TaNb3As6P2 in Cm, No. 8 / PBE / excess enthalpy over a mechanical mixture of C2/m Nb2As3P and C2/m Ta2As3P 2.986 meV atom⁻¹